First-principles data

## gaseous AlPhCl2, name: dichloro(phenyl)aluminium
ωB97M-V//ωB97X-D3(BJ) results
remark: not checked against measurements
IP_vert: 9.46 eV
IP_ad: 9.13 eV
adiabatic electron affinity Eea: 0.84 eV
VDE (anion): 1.94 eV

## gaseous RhCp2, name: bis(cyclopentadienyl)rhodium
ωB97M-V//ωB97X-D3(BJ) results
remark: not checked against measurements
IP_vert: 5.04 eV
IP_ad: 4.87 eV
adiabatic electron affinity Eea: 0.36 eV
VDE (anion): 0.90 eV